DFT results

With HSE06 ΔSCF on r2SCAN geometries, we obtain for an O atom (neighbours Zn at 1.90 Å (which has 3 O), Zn at 1.90 Å (3 O), Zn at 1.95 Å (4 O); 2.81 Å from the defect) at an O vacancy holding one H (charge +1; as H on metal; the missing O was bonded to 1 In and 2 Zn; nearest metals In at 1.9 Å, Zn at 2.2 Å, Zn at 2.3 Å, Zn at 3.3 Å and In at 4.1 Å) in InGaZnO4 (amorphous, low density, 5.24 g/cm³) (remark: not checked against measurements; a learned potential made the glass; includes a lasting rearrangement of the glass; without the cell's charged background, about 0.2 eV higher per unit of positive charge) a XPS chemical shift ΔEb of the O 1s level relative to its mean in the defect-free film of -0.36 eV. With LAK ΔSCF on r2SCAN geometries, we obtain for an O atom (neighbours Ga at 1.88 Å (which has 4 O), Zn at 2.03 Å (4 O), Zn at 2.04 Å (4 O), Zn at 2.08 Å (3 O); 2.91 Å from the defect) at interstitial H (charge -1; as H on metal; nearest metals Zn at 1.7 Å, Zn at 1.7 Å, Zn at 2.9 Å, Ga at 3.0 Å and Zn at 3.3 Å) in amorphous In-Ga-Zn oxide (In:Ga:Zn = 1:3:6) (remark: not checked against measurements; a learned potential made the glass; usually not the lowest form at this charge; includes a lasting rearrangement of the glass; without the cell's charged background, about 0.2 eV higher per unit of positive charge) a XPS chemical shift ΔEb of the O 1s level relative to its mean in the defect-free film of 0.75 eV. Calculations on an O atom (bonded to 3 Al at 1.81 to 2.02 Å; 4.3 Å from the defect's centre; 5.2 Å into the amorphous Al2O3 from the interface) at an O vacancy (charge +2; 5.1 Å into the amorphous Al2O3 from the interface) in a stack of a-Al2O3/a-InGaZn4O7 stack with r2SCAN ΔSCF on HSE06 geometries (remark: atoms' shifts narrowly missed their lab check; one small model of the interface; includes a wider rearrangement of the stack; includes this model's interface dipole) yield a ΔBE(O 1s) vs. the interior mean of defect-free amorphous InGaZn4O7 of 1.30 eV. Calculations on an O atom (neighbours Ga at 1.83 Å (which has 4 O), Ga at 1.84 Å (5 O), Zn at 1.98 Å (4 O); 3.17 Å from the defect) at an O vacancy holding one H (charge +1; as H on metal; the missing O was bonded to 1 In and 2 Ga; nearest metals Ga at 1.8 Å, In at 2.1 Å, Ga at 2.8 Å, Ga at 3.2 Å and Ga at 3.2 Å) in a-In–Ga–Zn–O with cation ratio In:Ga:Zn = 1:3:2 with HSE06 ΔSCF on r2SCAN geometries (remark: not checked against measurements; a learned potential made the glass; without the cell's charged background, about 0.2 eV higher per unit of positive charge) yield a XPS chemical shift ΔEb of the O 1s level relative to its mean in the defect-free film of 0.26 eV.